Crystal  System  Method  Remark  Result
amorphous HfO$_2$ film on amorphous Al$_2$O$_3$  O atom (bonded to 3 Hf at 2.04 to 2.16 Å; 5.1 Å from the defect's centre; 5.8 Å into the amorphous HfO2 from the other interface) at an O vacancy (charge -2; spin moment 2 μB; 5.1 Å into the amorphous HfO2 from the interface) in a stack  PBEsol ΔSCF on HSE06 geometries  atoms' shifts narrowly missed their lab check; one small model of the interface; includes a wider rearrangement of the stack  oxygen 1s chemical shift excluding final-state screening, referred to the average photoemission line inside the amorphous HfO$_2$ film without the defect -0.61 eV; ΔBE(O 1s), final-state component, w.r.t. avg. BE inside defect-free a-HfO$_2$ -0.04 eV
amorphous InGaZnO_x (In/Ga/Zn molar ratio 1/3/2)  O atom (bonded to 1 In, 2 Ga and 1 Zn; to 1 In, 1 Ga and 1 Zn without the defect; 2.65 Å from the defect) at interstitial H (charge -1; as H on metal; nearest metals Zn at 1.7 Å, Zn at 1.7 Å, Ga at 2.6 Å, Ga at 3.0 Å and Zn at 3.6 Å)  r2SCAN meta-GGA  such values missed their lab check; a learned potential made the glass; usually not the lowest form at this charge  electric quadrupole coupling constant C_Q of the O-17 nucleus 2.42 MHz; quadrupolar asymmetry 0.68
gaseous PO2H  name: hydridodioxophosphorus  binary-encounter-Bethe (BEB) theory on G0W0 levels//ωB97X-D3(BJ)  not checked against measurements  total cross section for ionization by electron impact at 200 eV 5.07 Å²; total cross section for ionization by electron impact at 500 eV 3.12 Å²; total cross section for ionization by electron impact at 1000 eV 1.93 Å²
bixbyite Sc$_2$O$_3$  nickel-on-scandium substitution (NiSc), on the 8a site with 6 O neighbours at a mean 2.12 Å  DD-RSH-CAM  less sure for a partly filled d or f shell; the host's gap may be too wide; this method missed its lab check  (-1/0) level relative to the valence band maximum 2.02 eV; (-1/0) level's depth below the conduction band minimum 5.25 eV
amorphous Si$_3$N$_4$ bearing fluorine and NH in a rearranged geometry  one impact of a neutral 25 eV H atom, incident along the normal, aimed at a point 0.1 Å from the highest Si atom, on a line that passes 0.69 Å from F 0.6 Å above the top and 0.10 Å from Si 0.8 Å below the top, slab at 0 K  r2SCAN molecular dynamics  one trajectory, not a mean; a learned potential made the glass  final E$_k$(remaining atoms) at t = 78 fs 1.80 eV; ΔPE at the last time step (78 fs) 1.49 eV; E$_{diss}$ (damping into the surrounding solid, end of the 78 fs run) 0.13 eV
AlN(0001) with 75% of the surface Al atoms terminated by OH and 25% by H$_2$O, after adsorption of 8.0 HCl/nm²  removal of one surface atom as NH3(g), 1.00 nm² cell  HSE06//r2SCAN+rVV10  not checked against measurements; a rebuilt layer, which a real surface needn't reach; an upper bound; the polar slab has an unscreened field; the starting surface has a lower form  removal energy at the easiest site found, with any ligands taken from the surface 1.06 eV
amorphous In-Zn mixed oxide with a molar In-to-Zn ratio of 1:3  O atom (bonded to 4 Zn; 2.77 Å from the defect) at an O vacancy holding one H (charge -1; as H on metal; the missing O was bonded to 1 In and 3 Zn; nearest metals Zn at 1.3 Å, In at 2.0 Å, Zn at 2.1 Å, Zn at 2.3 Å and Zn at 3.1 Å)  HSE06 on r2SCAN geometries  such values missed their lab check; a learned potential made the glass; it may ionize in a larger cell; metals trap two of the electrons, and in HSE06 such forms are almost never as stable as charge +1  electric quadrupole coupling constant C_Q of the O-17 nucleus -2.25 MHz
interstitial H in non-crystalline In-Sn oxide of metal ratio In:Sn = 9:1  charge +1, as a hydroxyl whose O is bonded to In at 2.20 Å, In at 2.28 Å, In at 2.30 Å, with the next O 1.67 Å from H  r2SCAN meta-GGA  a learned potential made the glass; this method's wavenumbers just missed their lab check  ω(O-H), harmonic stretch 3140 cm-1; bond length d(O-H) 0.992 angstrom; q$_{Bader}$(H) 0.62 e